{"formula": "zinc-blende cadmium telluride", "sg": "F4̄3m, No. 216", "case": "P_Te, charge -1, Td symmetry", "xc": "HSE06 at r2SCAN's lattice", "average P–Cd bond length (4 bonds of the defect P, 64-site supercell, single k-point) [Å]": 2.517}